Relaxed structures from a DFT study of the C vacancy at the C core of the Frank partial of vacancy type in SiC (P63mc)

They can include metastable forms and reference structures, such as a clean host or a free molecule. Learned potentials proposed many of the starting structures, and made any amorphous part.

The defect in the dipole's cell (C359Si360, charge +2), relaxed in r2SCAN:
719
Lattice="15.9459 -19.0004 0.0069 16.0182 19.0004 0.1043 0 0 12.3107" pbc="T T T"
C 15.937 -9.072 0.034
Si 14.179 -8.364 0.03
Si 19.475 -8.436 0.048
Si 10.665 -5.583 0.025
Si 7.126 5.747 0.043
C 14.192 -6.481 0.061
C 19.481 -6.548 0.072
Si 15.98 -5.928 0.074
Si 21.236 -5.865 0.074
C 16.021 -4.054 0.112
C 21.25 -4 0.094
C 10.714 -3.718 0.074
Si 17.789 -3.437 0.113
Si 12.551 -3.331 0.105
Si 21.352 -0.915 0.149
C 14.301 3.417 0.135
C 19.491 3.42 0.147
Si 10.772 3.809 0.098
Si 21.25 3.986 0.142
Si 16.043 4.061 0.135
C 10.711 5.644 0.084
C 21.278 5.847 0.104
C 16.018 5.934 0.11
Si 12.481 6.403 0.097
Si 17.779 6.572 0.108
C 7.137 7.65 0.056
C 12.479 8.271 0.083
C 17.773 8.464 0.088
Si 10.67 8.697 0.069
Si 16 9.085 0.084
C 17.858 -1.563 0.153
C 12.702 -1.503 0.174
Si 11.01 -0.852 0.233
Si 16.119 -0.934 0.163
C 11.089 0.944 0.203
C 16.104 0.931 0.188
Si 9.307 1.189 0.23
Si 19.531 1.55 0.216
Si 14.372 1.559 0.188
C 21.267 0.914 0.299
Si 6.382 0.285 1.304
C 25.259 0.458 1.347
C 8.006 -3.292 1.446
Si 4.467 -2.311 1.439
C 4.534 -0.356 1.383
Si 0.799 0.324 1.441
C 16.795 -16.754 1.479
C 18.628 -14.204 1.523
C 13.238 -14.039 1.504
Si 15.035 -13.489 1.517
Si 20.412 -13.52 1.545
C 15.046 -11.57 1.545
C 9.734 -11.102 1.523
Si 13.289 -10.824 1.54
C 7.946 -8.393 1.507
Si 11.517 -8.152 1.546
C 6.168 -5.674 1.488
Si 7.969 -5.226 1.482
C 2.639 -2.899 1.458
Si 24.224 -1.103 1.539
C 30.904 -0.305 1.547
Si 27.188 0.531 1.482
C 6.382 2.299 1.48
Si 2.673 2.877 1.479
C 20.408 -11.594 1.57
Si 18.611 -10.997 1.561
C 18.602 -9.099 1.581
C 13.268 -8.93 1.56
C 23.928 -8.747 1.595
Si 16.832 -8.457 1.58
Si 22.12 -8.305 1.593
C 16.843 -6.566 1.608
C 22.118 -6.439 1.609
C 11.517 -6.265 1.569
Si 18.61 -5.937 1.615
Si 13.334 -5.824 1.604
Si 23.866 -5.709 1.598
C 18.641 -4.064 1.644
C 23.842 -3.89 1.597
Si 20.393 -3.405 1.642
Si 9.842 -3.047 1.619
Si 25.496 -2.974 1.591
C 29.113 -2.93 1.568
C 27.369 2.519 1.565
Si 29.191 3.025 1.58
Si 8.087 3.285 1.565
Si 23.879 3.796 1.576
C 8.059 5.213 1.607
C 23.936 5.643 1.589
C 13.388 5.859 1.641
Si 25.757 5.999 1.604
Si 9.802 6.123 1.619
Si 15.142 6.549 1.643
Si 20.419 6.504 1.64
C 9.806 7.996 1.611
Si 7.988 8.38 1.595
C 15.132 8.431 1.625
C 20.42 8.387 1.621
Si 23.996 8.715 1.612
Si 13.342 8.959 1.618
Si 18.66 9.076 1.623
C 13.325 10.852 1.601
C 18.645 10.976 1.607
Si 11.516 11.308 1.594
Si 22.205 11.408 1.608
Si 16.862 11.636 1.603
C 11.498 13.22 1.586
C 16.846 13.559 1.585
Si 13.22 14.094 1.579
Si 18.642 14.172 1.583
Si 14.975 16.757 1.56
C 13.379 -3.961 1.657
Si 15.171 -3.411 1.657
C 15.244 -1.543 1.707
C 20.481 -1.544 1.683
Si 13.516 -0.902 1.728
Si 18.723 -0.937 1.692
C 18.681 0.928 1.746
Si 11.772 1.551 1.742
Si 16.946 1.565 1.723
C 11.701 3.361 1.656
C 16.894 3.441 1.682
C 22.093 3.356 1.685
Si 13.437 4.013 1.664
Si 18.644 4.055 1.682
C 18.644 5.93 1.651
C 10.067 -1.249 1.803
C 13.51 0.94 1.75
Si 22.163 1.511 1.877
Si 8.946 0.181 2.272
C 7.25 -0.459 2.849
Si 24.479 1.272 2.833
C 14.047 -16.692 3.01
Si 15.878 -16.098 3.021
Si 12.385 -13.3 3.048
Si 8.847 -7.865 3.047
C 8.829 -5.962 3.032
Si 5.312 -4.961 3.021
C 5.352 -3.004 2.993
Si 7.182 -2.52 2.966
C 1.737 -0.326 2.974
C 28.064 -0.269 3.044
Si 3.583 0.302 2.951
C 3.61 2.232 3.011
Si 5.421 2.91 3.03
C 15.92 -14.174 3.051
Si 17.717 -13.557 3.064
C 17.722 -11.639 3.093
C 12.387 -11.386 3.074
Si 15.945 -10.97 3.089
Si 21.27 -10.889 3.115
Si 10.64 -10.575 3.065
C 15.938 -9.073 3.111
C 21.258 -9.003 3.126
C 10.602 -8.681 3.078
Si 14.18 -8.366 3.105
Si 19.476 -8.437 3.126
Si 24.802 -8.036 3.134
C 14.194 -6.483 3.134
C 19.482 -6.549 3.15
C 24.801 -6.168 3.136
Si 15.982 -5.928 3.149
Si 10.658 -5.593 3.113
Si 26.523 -5.262 3.132
Si 22.989 -3.316 3.135
C 26.494 -3.334 3.127
Si 28.16 -2.33 3.102
C 23.15 -1.42 3.11
Si 29.965 0.356 3.08
C 9.125 2.96 3.14
C 24.7 3.09 3.094
Si 26.546 3.322 3.113
C 5.4 4.862 3.077
C 26.605 5.244 3.138
Si 7.13 5.734 3.125
Si 23.077 6.323 3.139
C 7.137 7.641 3.129
C 23.079 8.199 3.149
Si 10.672 8.694 3.149
C 10.668 10.57 3.135
C 21.305 10.839 3.146
C 15.978 10.985 3.144
Si 14.18 11.561 3.138
Si 19.54 11.58 3.144
C 14.15 13.499 3.121
C 19.53 13.504 3.127
Si 15.931 14.189 3.12
C 15.908 16.119 3.102
Si 17.731 16.747 3.096
Si 21.237 -5.866 3.151
C 16.022 -4.054 3.185
C 21.251 -4 3.171
C 10.691 -3.724 3.175
Si 17.789 -3.436 3.188
Si 12.516 -3.314 3.198
C 17.856 -1.561 3.226
Si 16.117 -0.929 3.237
Si 21.353 -0.914 3.226
C 10.635 1.049 3.223
C 14.293 3.419 3.216
C 19.492 3.421 3.225
Si 10.807 3.817 3.187
Si 21.25 3.986 3.219
Si 16.038 4.063 3.216
C 10.724 5.652 3.164
C 21.278 5.847 3.181
C 16.015 5.934 3.189
Si 12.489 6.406 3.176
Si 17.778 6.572 3.186
C 12.482 8.273 3.161
C 17.773 8.463 3.165
Si 21.324 8.947 3.156
Si 15.999 9.083 3.162
C 12.612 -1.452 3.299
C 16.092 0.936 3.26
Si 14.356 1.562 3.262
Si 19.532 1.551 3.293
Si 10.885 -0.824 3.38
C 21.268 0.915 3.377
Si 6.328 0.25 4.384
C 25.26 0.458 4.424
C 7.974 -3.362 4.523
C 2.625 -2.908 4.536
Si 4.446 -2.329 4.524
C 4.502 -0.368 4.485
Si 0.792 0.323 4.516
C 16.792 -16.755 4.554
C 18.627 -14.204 4.598
C 13.238 -14.039 4.582
Si 15.035 -13.489 4.594
Si 20.411 -13.521 4.619
C 15.046 -11.571 4.622
C 20.407 -11.596 4.644
C 9.734 -11.103 4.6
Si 18.61 -10.998 4.638
Si 13.289 -10.826 4.617
C 13.269 -8.932 4.637
C 7.945 -8.396 4.586
Si 11.517 -8.157 4.624
C 11.52 -6.273 4.647
C 6.154 -5.697 4.567
Si 7.958 -5.269 4.556
C 29.112 -2.931 4.646
Si 24.224 -1.103 4.616
C 30.9 -0.306 4.622
Si 27.188 0.53 4.559
C 6.379 2.256 4.566
C 27.369 2.519 4.642
Si 2.67 2.877 4.554
C 8.065 5.169 4.648
Si 14.973 16.755 4.637
C 18.602 -9.099 4.658
C 23.929 -8.75 4.67
Si 16.832 -8.457 4.656
Si 22.122 -8.308 4.669
C 16.844 -6.567 4.683
C 22.12 -6.441 4.686
Si 18.611 -5.938 4.692
Si 13.337 -5.829 4.672
Si 23.866 -5.709 4.676
C 18.642 -4.064 4.719
C 13.384 -3.968 4.716
C 23.843 -3.89 4.674
Si 15.174 -3.412 4.728
Si 20.393 -3.405 4.718
Si 9.788 -3.076 4.72
Si 25.496 -2.974 4.669
Si 29.19 3.025 4.657
Si 8.086 3.212 4.677
C 11.677 3.333 4.741
Si 23.879 3.796 4.653
C 23.936 5.643 4.667
C 13.378 5.847 4.722
C 18.643 5.93 4.729
Si 25.757 5.998 4.682
Si 9.798 6.106 4.697
Si 15.137 6.543 4.724
Si 20.419 6.503 4.718
C 9.805 7.985 4.688
Si 7.99 8.374 4.666
C 15.129 8.427 4.704
C 20.42 8.386 4.699
Si 23.996 8.712 4.69
Si 13.34 8.955 4.699
Si 18.659 9.072 4.7
C 13.324 10.849 4.68
C 18.642 10.97 4.683
Si 11.515 11.307 4.673
Si 22.198 11.394 4.686
Si 16.86 11.632 4.68
C 11.498 13.219 4.664
C 16.84 13.554 4.663
Si 13.219 14.093 4.657
Si 18.634 14.163 4.662
C 15.249 -1.543 4.771
C 20.481 -1.544 4.758
Si 13.526 -0.903 4.805
Si 18.722 -0.936 4.766
C 13.447 0.939 4.773
C 18.679 0.928 4.819
Si 11.669 1.517 4.794
Si 16.943 1.566 4.792
C 16.894 3.441 4.758
C 22.093 3.356 4.763
Si 13.422 3.997 4.751
Si 18.644 4.055 4.759
C 9.797 -1.213 4.971
Si 22.165 1.512 4.954
C 8.645 -0.37 5.479
C 7.253 -0.694 5.799
Si 24.48 1.272 5.91
Si 7.121 -2.629 6.029
Si 3.551 0.3 6.029
C 14.046 -16.693 6.087
Si 15.877 -16.098 6.098
C 15.92 -14.174 6.128
Si 17.716 -13.557 6.141
Si 12.385 -13.301 6.125
Si 10.64 -10.577 6.143
Si 8.849 -7.869 6.126
C 8.833 -5.968 6.11
Si 5.29 -4.992 6.101
C 5.306 -3.058 6.073
C 1.719 -0.329 6.051
C 28.063 -0.27 6.121
C 3.597 2.231 6.085
Si 5.408 2.909 6.106
C 5.396 4.86 6.147
C 17.722 -11.639 6.17
C 12.388 -11.386 6.152
Si 15.945 -10.97 6.166
Si 21.271 -10.894 6.188
C 15.938 -9.073 6.188
C 21.26 -9.006 6.203
C 10.603 -8.684 6.156
Si 14.18 -8.366 6.182
Si 19.477 -8.438 6.203
Si 24.802 -8.038 6.211
C 19.483 -6.55 6.227
C 14.194 -6.483 6.208
C 24.801 -6.169 6.213
Si 15.982 -5.929 6.224
Si 21.237 -5.866 6.228
Si 10.661 -5.595 6.187
Si 26.522 -5.263 6.209
C 21.25 -4 6.248
C 10.705 -3.721 6.244
Si 22.989 -3.316 6.212
C 26.493 -3.334 6.205
Si 28.159 -2.331 6.18
C 23.15 -1.42 6.187
Si 29.963 0.356 6.157
C 24.7 3.09 6.171
Si 26.546 3.322 6.191
C 26.605 5.244 6.216
C 10.699 5.611 6.247
Si 7.132 5.72 6.192
Si 23.078 6.323 6.218
C 7.141 7.632 6.193
C 23.079 8.198 6.228
C 12.475 8.261 6.239
C 17.772 8.461 6.244
Si 10.668 8.69 6.227
Si 21.323 8.945 6.236
Si 15.998 9.081 6.241
C 10.667 10.567 6.211
C 21.302 10.835 6.228
C 15.977 10.982 6.222
Si 14.179 11.558 6.216
Si 19.532 11.57 6.223
C 14.149 13.497 6.2
C 19.513 13.485 6.206
Si 15.928 14.186 6.199
C 15.903 16.116 6.18
Si 17.722 16.743 6.176
C 16.023 -4.056 6.258
Si 17.79 -3.437 6.263
Si 12.544 -3.344 6.268
C 17.858 -1.562 6.299
C 12.667 -1.512 6.34
Si 16.118 -0.933 6.307
Si 21.353 -0.914 6.302
C 16.078 0.933 6.316
Si 14.335 1.558 6.317
C 8.993 2.863 6.258
C 14.289 3.414 6.292
C 19.492 3.42 6.301
Si 10.745 3.764 6.28
Si 21.251 3.986 6.297
Si 16.035 4.059 6.292
C 21.278 5.847 6.259
C 16.013 5.93 6.267
Si 12.473 6.388 6.256
Si 17.776 6.57 6.264
Si 10.974 -0.874 6.44
C 10.997 0.911 6.401
Si 19.533 1.55 6.366
C 21.269 0.915 6.452
Si 9.207 1.05 6.549
Si 6.294 0.219 7.432
C 4.478 -0.374 7.541
C 25.259 0.458 7.503
C 16.789 -16.755 7.632
C 6.162 -5.693 7.644
Si 7.969 -5.26 7.637
C 7.996 -3.354 7.591
C 2.62 -2.911 7.615
Si 4.44 -2.334 7.6
Si 0.786 0.322 7.596
Si 27.187 0.53 7.637
C 6.351 2.271 7.633
Si 2.666 2.878 7.632
C 18.626 -14.203 7.675
C 13.238 -14.039 7.66
Si 15.035 -13.489 7.672
Si 20.41 -13.518 7.695
C 15.047 -11.571 7.7
C 20.408 -11.593 7.721
C 9.734 -11.104 7.679
Si 18.611 -10.997 7.714
Si 13.29 -10.825 7.695
C 18.601 -9.098 7.736
C 13.27 -8.931 7.714
C 23.927 -8.749 7.745
Si 16.832 -8.457 7.733
C 7.947 -8.396 7.665
Si 22.12 -8.306 7.747
Si 11.517 -8.156 7.702
C 11.521 -6.271 7.724
Si 25.495 -2.974 7.747
C 29.111 -2.932 7.724
Si 24.223 -1.103 7.694
C 30.896 -0.307 7.702
C 27.369 2.518 7.721
Si 29.191 3.025 7.735
Si 23.879 3.796 7.731
C 8.037 5.215 7.75
C 23.935 5.642 7.745
Si 7.989 8.375 7.741
Si 11.515 11.306 7.75
C 11.497 13.218 7.741
C 16.839 13.553 7.742
Si 13.218 14.092 7.735
Si 18.632 14.161 7.74
Si 14.971 16.754 7.716
C 16.843 -6.567 7.76
C 22.118 -6.439 7.764
Si 18.61 -5.938 7.768
Si 13.341 -5.836 7.753
Si 23.866 -5.709 7.753
C 18.642 -4.064 7.795
C 13.394 -3.983 7.798
C 23.842 -3.89 7.752
Si 15.181 -3.419 7.805
Si 20.393 -3.405 7.795
Si 9.815 -3.038 7.788
C 15.265 -1.553 7.846
C 20.483 -1.544 7.834
Si 18.724 -0.938 7.841
Si 8.031 3.314 7.769
C 11.68 3.323 7.823
C 16.894 3.438 7.832
C 22.093 3.356 7.84
Si 13.417 3.999 7.827
Si 18.644 4.053 7.835
C 13.377 5.846 7.8
C 18.643 5.929 7.806
Si 25.757 5.998 7.76
Si 9.787 6.108 7.779
Si 15.135 6.542 7.801
Si 20.419 6.503 7.796
C 9.804 7.985 7.765
C 15.128 8.426 7.782
C 20.42 8.385 7.779
Si 23.997 8.713 7.769
Si 13.337 8.951 7.776
Si 18.659 9.071 7.78
C 13.323 10.847 7.757
C 18.641 10.969 7.766
Si 22.201 11.397 7.765
Si 16.859 11.631 7.759
Si 13.544 -0.916 7.877
C 13.544 0.927 7.879
C 18.678 0.927 7.889
Si 11.814 1.512 7.918
Si 16.941 1.563 7.86
C 9.954 -1.199 7.996
Si 22.162 1.511 8.032
C 8.768 -0.132 8.213
C 7.334 -0.595 8.74
Si 24.478 1.272 8.989
C 5.347 -3.012 9.143
Si 7.181 -2.544 9.079
C 1.72 -0.327 9.128
Si 3.554 0.303 9.104
C 14.047 -16.693 9.166
Si 15.877 -16.098 9.177
C 15.921 -14.174 9.206
Si 17.717 -13.556 9.219
Si 12.386 -13.3 9.203
C 17.724 -11.639 9.248
C 12.388 -11.385 9.23
Si 15.946 -10.97 9.244
Si 10.64 -10.576 9.221
C 10.603 -8.683 9.234
Si 8.85 -7.863 9.205
C 8.836 -5.961 9.191
Si 5.311 -4.964 9.175
C 28.063 -0.27 9.2
Si 29.963 0.356 9.237
C 3.592 2.234 9.164
Si 5.399 2.911 9.184
C 24.699 3.09 9.249
C 5.391 4.869 9.225
Si 21.266 -10.88 9.267
C 15.939 -9.074 9.266
C 21.253 -8.996 9.281
Si 14.181 -8.368 9.261
Si 19.473 -8.433 9.281
Si 24.801 -8.038 9.289
C 14.196 -6.488 9.289
C 19.479 -6.546 9.305
C 24.8 -6.169 9.291
Si 15.983 -5.931 9.304
Si 21.235 -5.865 9.306
Si 10.664 -5.584 9.265
Si 26.522 -5.263 9.287
C 16.027 -4.059 9.338
C 21.249 -3.999 9.326
C 10.709 -3.714 9.318
Si 17.793 -3.439 9.342
Si 12.551 -3.341 9.344
Si 22.988 -3.316 9.29
C 26.492 -3.334 9.283
Si 28.159 -2.33 9.258
C 23.148 -1.42 9.265
C 8.993 2.868 9.314
Si 26.546 3.322 9.269
C 26.605 5.244 9.294
C 10.696 5.614 9.323
Si 7.115 5.765 9.271
C 21.278 5.846 9.337
C 16.016 5.932 9.343
Si 23.077 6.323 9.296
Si 12.47 6.389 9.333
Si 17.778 6.571 9.341
C 7.13 7.662 9.276
C 23.079 8.199 9.306
C 12.475 8.262 9.317
C 17.772 8.462 9.322
Si 10.668 8.694 9.303
Si 21.324 8.947 9.315
Si 15.999 9.082 9.318
C 10.667 10.57 9.289
C 21.305 10.839 9.306
C 15.977 10.984 9.301
Si 14.178 11.559 9.293
Si 19.539 11.578 9.3
C 14.149 13.498 9.277
C 19.529 13.501 9.282
Si 15.928 14.188 9.277
C 15.904 16.117 9.259
Si 17.724 16.746 9.255
C 17.868 -1.565 9.377
C 12.694 -1.512 9.42
Si 16.132 -0.936 9.385
Si 21.35 -0.915 9.381
C 16.119 0.929 9.403
Si 19.526 1.549 9.444
Si 14.394 1.556 9.405
C 14.299 3.414 9.366
C 19.49 3.419 9.379
Si 10.744 3.763 9.351
Si 21.249 3.985 9.374
Si 16.04 4.06 9.367
Si 10.993 -0.872 9.492
C 11.036 0.92 9.486
C 21.263 0.914 9.53
Si 9.222 1.034 9.606
Si 6.341 0.254 10.508
C 4.503 -0.356 10.606
C 25.259 0.458 10.581
C 16.792 -16.754 10.712
C 13.238 -14.039 10.738
Si 15.036 -13.489 10.75
C 7.947 -8.391 10.743
C 6.168 -5.679 10.72
Si 7.973 -5.236 10.711
C 8.004 -3.321 10.663
C 2.634 -2.902 10.69
Si 4.46 -2.313 10.672
Si 0.793 0.324 10.676
Si 27.187 0.53 10.716
C 6.363 2.297 10.711
Si 2.668 2.878 10.713
C 18.627 -14.203 10.755
Si 20.411 -13.516 10.774
C 15.047 -11.571 10.778
C 20.409 -11.59 10.801
C 9.734 -11.102 10.756
Si 18.611 -10.996 10.793
Si 13.29 -10.824 10.774
C 18.601 -9.097 10.814
C 13.27 -8.93 10.793
C 23.926 -8.745 10.827
Si 16.831 -8.456 10.813
Si 22.119 -8.304 10.825
Si 11.518 -8.155 10.779
C 16.842 -6.566 10.841
C 22.117 -6.438 10.842
C 11.522 -6.271 10.8
Si 18.609 -5.937 10.848
Si 13.341 -5.834 10.832
Si 23.865 -5.709 10.831
C 23.842 -3.89 10.83
Si 25.495 -2.974 10.824
C 29.112 -2.93 10.802
Si 24.223 -1.103 10.772
C 30.9 -0.305 10.781
C 27.369 2.519 10.798
Si 29.191 3.025 10.813
Si 8.04 3.359 10.806
Si 23.878 3.796 10.809
C 8.031 5.248 10.814
C 23.935 5.642 10.823
Si 25.757 5.999 10.838
Si 9.787 6.123 10.849
C 9.804 7.996 10.841
Si 7.987 8.381 10.823
Si 23.997 8.716 10.847
C 13.324 10.85 10.834
C 18.644 10.975 10.842
Si 11.515 11.308 10.827
Si 22.205 11.406 10.842
Si 16.862 11.635 10.836
C 11.498 13.22 10.819
C 16.845 13.557 10.818
Si 13.219 14.093 10.813
Si 18.641 14.17 10.817
Si 14.973 16.756 10.795
C 18.64 -4.063 10.877
C 13.397 -3.982 10.877
Si 15.183 -3.418 10.884
Si 20.392 -3.405 10.875
Si 9.82 -3.014 10.86
C 15.281 -1.554 10.925
C 20.481 -1.544 10.915
Si 13.565 -0.912 10.947
Si 18.722 -0.939 10.925
C 11.699 3.339 10.892
C 16.895 3.438 10.912
C 22.092 3.356 10.918
Si 13.43 4.007 10.898
Si 18.645 4.054 10.913
C 13.384 5.853 10.875
C 18.645 5.929 10.884
Si 15.139 6.546 10.877
Si 20.42 6.504 10.874
C 15.13 8.429 10.859
C 20.421 8.387 10.857
Si 13.339 8.955 10.851
Si 18.66 9.075 10.857
C 13.583 0.931 10.952
C 18.681 0.926 10.977
Si 11.865 1.528 10.971
Si 16.947 1.562 10.952
C 9.954 -1.171 11.06
Si 22.161 1.511 11.109
C 8.777 -0.065 11.278
C 7.322 -0.547 11.871
Si 24.479 1.272 12.066
C 14.048 -16.692 12.244
C 5.357 -3.001 12.22
Si 7.189 -2.513 12.157
C 1.737 -0.324 12.207
Si 3.582 0.306 12.181
C 3.605 2.237 12.245
Si 15.878 -16.098 12.255
C 15.921 -14.174 12.285
Si 17.717 -13.556 12.298
Si 12.385 -13.3 12.281
C 17.723 -11.638 12.326
C 12.387 -11.385 12.308
Si 15.945 -10.969 12.322
Si 21.268 -10.887 12.35
Si 10.64 -10.573 12.298
C 10.602 -8.679 12.311
Si 8.849 -7.855 12.283
C 8.833 -5.947 12.269
Si 5.316 -4.953 12.251
Si 28.159 -2.33 12.335
C 23.149 -1.42 12.343
C 28.064 -0.269 12.278
Si 29.965 0.357 12.315
Si 5.413 2.92 12.26
C 9.033 2.973 12.333
C 24.699 3.09 12.327
Si 26.546 3.322 12.347
C 5.397 4.871 12.307
C 15.91 16.12 12.336
Si 17.734 16.75 12.331
C 21.256 -9.001 12.359
Si 24.801 -8.036 12.367
C 24.8 -6.167 12.369
Si 26.522 -5.262 12.365
Si 22.989 -3.316 12.368
C 26.493 -3.333 12.36
C 26.605 5.244 12.372
Si 23.077 6.324 12.373
C 23.079 8.199 12.382
Si 21.325 8.951 12.391
C 10.667 10.572 12.367
C 21.307 10.844 12.382
C 15.979 10.986 12.377
Si 14.18 11.561 12.37
Si 19.542 11.583 12.377
C 14.151 13.5 12.354
C 19.533 13.507 12.359
Si 15.932 14.191 12.354
